{"formula": "WZ aluminium arsenide", "case": "-1.5% biaxial strain in the (0001) plane", "xc": "rev-vdW-DF2", "energy relative to the unstrained cell [meV/atom]": 5.338, "mean in-plane stress, positive in tension [GPa]": -2.487}
{"formula": "pyrochlore yttrium digermanate", "sg": "Fd-3m", "case": "+2.4% uniaxial strain along [111]", "xc": "DFT-r2SCAN", "hole mass (harmonic mean over directions) [m_e]": 1.630, "energy relative to the unstrained cell [meV/atom]": 5.440, "uniaxial stress, positive in tension [GPa]": 6.707}
{"formula": "ordered In0.5Al0.5N", "sg": "Pmn21", "xc": "DFT-PBEsol", "lattice constant a [Å]": 3.298, "lattice constant b [Å]": 5.838, "lattice constant c [Å]": 5.295, "density [g/cm³]": 5.532, "mean distance to the nearest neighbour [Å]": 1.951}
{"formula": "VPtSe4", "sg": "P2/m", "xc": "PBE+D3(BJ)", "net magnetic moment [μB/atom]": 0.20}
{"formula": "ordered Ge0.75Si0.25O2", "sg": "C2", "case": "+1% uniaxial strain along [100]", "xc": "DFT-PBE", "energy relative to the unstrained cell [meV/atom]": 0.265, "uniaxial stress, positive in tension [GPa]": 0.429}
{"formula": "ordered Cd0.5Hg0.5S", "sg": "P3m1", "xc": "HSE06@PBE", "theoretical smallest direct gap [eV]": 1.141}
{"formula": "PbCdTe2", "sg": "P3m1", "xc": "DFT-PBE", "formation energy [eV/atom]": -0.29}
{"formula": "PtWO4", "sg": "P2/c", "case": "on the lattice of NiWO4", "xc": "DFT-PBE", "density of states within about 0.4 eV of the Fermi level [states/eV per atom]": 0.374}
{"formula": "anti-Ruddlesden–Popper Ba4As2O", "case": "+1.6% biaxial strain in the (100) plane", "xc": "PBEsol+D3", "theoretical smallest direct gap [eV]": 0.747}
{"formula": "SrAl2Ge2", "sg": "P-3m1", "case": "on the lattice of SrAl2Si2", "xc": "PW91", "density of states within about 0.2 eV of the Fermi level [states/eV per atom]": 0.106}
{"formula": "ordered ZnSi0.5Ge0.5N2", "sg": "Pc", "xc": "DFT (LDA)", "hole mass (harmonic mean over directions) [m_e]": 1.032}
{"formula": "GaAl2P3", "sg": "P3m1", "case": "on the lattice of InAl2P3", "xc": "DFT (LDA)", "static dielectric constant": 11.9}
{"formula": "ZnZrH6", "sg": "R-3m", "xc": "DFT-PBE", "volume [Å³/atom]": 7.0}
{"formula": "ordered Ba0.5Ca0.5TiO3", "sg": "P4/mmm", "case": "-1.6% biaxial strain in the (110) plane", "xc": "DFT-PBE", "volume [Å³/atom]": 12.0}
{"formula": "CoNiSi4", "sg": "R-3m", "case": "-1% biaxial strain in the (0001) plane", "xc": "GFN1-xTB (tight binding)", "volume [Å³/atom]": 14.1}
{"formula": "NbOI2 (niobium oxydiiodide)", "sg": "C2", "case": "-2% uniaxial strain along [001]", "xc": "DFT (LDA)", "remark": "doubtful", "volume [Å³/atom]": 25.6}